TiSnPtS<sub>6</sub> in R3, #146, freestanding sheet, thickness of 4 layers / r²SCAN+D3(BJ) / average electron effective mass: 0.99 m₀
Pb<sub>2</sub>Mg<sub>2</sub>As<sub>2</sub>O<sub>8</sub>ClF in C2, #5 / GGA-PBEsol / average electron effective mass: 1.31 m₀
WMoSSe<sub>3</sub> in P2/m, #10 / optB88-vdW (remark: doubtful) / average electron effective mass: 0.62 m₀
γ-H<sub>4</sub>NI / HISS / average electron effective mass: 0.31 m₀